First-principles data

crystal & case & theory & remark & surface stress f along the 5.04 Å cell axis (f > 0 for tension) [N/m] & magnitude of the surface shear stress along the 5.04 Å cell edge [N/m] \\
\hline
a free-standing (101) film of 8 cation layers cut from polar orthorhombic (Pca21) Hf0.5Zr0.5O2 & polar axis c, Hf and Zr in alternate planes, with 1 × (O replaced by N on the positive face and H⁺ added on the negative face) per 37 Å² cell & r²SCAN+rVV10 & not checked against measurements & -0.32 & 0.33 \\